First-principles data

crystal, space group, system, functional, remark, result
AlGa3P4, P-43m, "Si dopant on an Al site (Si_Al), ordered alloy, elemental reference states for all atomic chemical potentials", r2SCAN with HSE06 band edges, not checked against measurements, defect formation enthalpy with the Fermi energy at midgap 1.25 eV; defect charge state q (EF at midgap) 1 e
ditantalum carbide (Ta2C), P-3m1, Fe dopant on a Ta site (Fe_Ta), r²SCAN, not checked against measurements, heat of solution of iron (references: bulk Fe and bulk Ta) 2.46 eV
N2 adsorbed on the MeCp-precovered Ir(111) surface (1.9 MeCp/nm²), -, surface cell area 1.61 nm², rev-vdW-DF2, this method missed its lab check on clean surfaces; the clean surface's cell may differ in width, shift in adsorption energy vs. the clean surface (positive if weaker) 0.06 eV
hafnium zirconate (HfZrO4), Pc, "vacancy–vacancy complex (V_O–V_Zr), 2Hf+1Zr-coordinated O site (mean 2.11 Å), net spin polarization 0 μB in the +2 charge state and 1 μB in the +1 charge state, +2 state taken in its metastable configuration", DD-r2SCAN, the host itself traps this carrier about as well, (+/2+) double donor level above the valence band 0.20 eV; (+/2+) double donor level below the conduction band 6.13 eV
electron-impact ion-pair formation from gas-phase BCl2(NC4H8) yielding BCl2⁻ and rearranged NC4H8⁺, -, ligand: pyrrolidino, CCSD(T)//ωB97X-D3(BJ), not checked against measurements, 0 K thermochemical threshold energy 9.23 eV
α-cristobalite SiO2(101) with 4.9 single silanols per nm², -, "band of the Si-O stretch of OH bonded to Hf and Si (one mode per cell) at the reacting site after the step O-Hf(NEtMe)(OH)2* + H2O → O-Hf(OH)3* + HNEtMe (earlier: Hf(NEtMe)4 binds at O-H and loses NEtMe as HNEtMe, then H2O replaces the grafted group's NEtMe with OH, releasing HNEtMe (twice)), 1.6 nm² cell", PBEsol, "not checked against measurements; the product may have lower forms; rough, from few k-points", "integrated IR absorption intensity per cell, summed over both in-plane polarisations 160 km/mol"
Si(CH3)2(OC(CF3)(CHC(CF3)(O)))* → Si(CH3)(OC(CF3)(CHC(CF3)(O)))* + CH3* on the Cu(111) surface, -, -, RPBE//rev-vdW-DF2, not checked against measurements, ΔrE for separately adsorbed species 0.82 eV
"O_i near the SiO2/Si(001) interface, biaxially stretched by 1.5%", -, "5.1 Å from interface 2 on the a-SiO2 side, q = 0: 1 O + 1 Si neighbours, q = -2: 2 Si neighbours", HISS, one site in one model; one charge is only metastable; the defect moves or rebonds away from this site; not converged with the cell's size; its depth differs with its charge; the same calculation in HSE06 missed its lab check, "E(-1/-2) − EV, with EV of Si 1.19 eV"
a-InGaO (In:Ga = 2:1), -, "In atom (bonded to 6 O at 2.07 to 2.26 Å), quenched structure 7, no defects", LAK on r2SCAN geometries, "such values missed their lab check, which had only other elements; a learned potential made the glass; the sign means little, as η is near 1", C_Q(¹¹⁵In) 141 MHz
oxygen vacancy near the interface between nitrided SiO2 and the polar faces of 4H-SiC, -, "0.6 Å into the amorphous SiO2 from interface 2, the C face, (000-1), of 4H-SiC against nitrided SiO2, total charge 0, reaction: Si-C + H2 → Si-H + H-C", RPBE, one path at one site in one model; may include a change elsewhere in the stack; the reactants have a lower arrangement; not checked against measurements, activation barrier in the forward direction 1.97 eV; ΔE = E_final − E_initial -0.25 eV
"Ca-doped InAs (F-43m, 6.25% of In sites substituted, 1.1×10²¹ cm⁻³)", -, "ordered doping with neutral centers, lattice parameters constrained to undoped r2SCAN+rVV10 values, excluding spin-orbit coupling", r²SCAN, not checked against measurements, no. of itinerant holes per dopant atom 1
a-InGaZnO (In:Ga:Zn = 2:3:1), -, "Ga atom (bonded to 4 O; 3.98 Å from the defect) at interstitial H (charge -1; as H on metal; nearest metals In at 1.7 Å, Zn at 2.7 Å, Zn at 2.9 Å, Ga at 3.3 Å and Ga at 3.8 Å)", r²SCAN, "not checked against measurements; a learned potential made the glass; usually not the lowest form at this charge; includes a lasting rearrangement of the glass; without the cell's charged background, about 0.2 eV higher per unit of positive charge; with the core hole its sign may differ", Ga 1s XPS binding energy shift (initial-state approximation) referenced to the mean of all Ga sites in the defect-free film 0.06 eV; initial-state ΔBE(Ga 1s) vs. the same atom without the defect -0.01 eV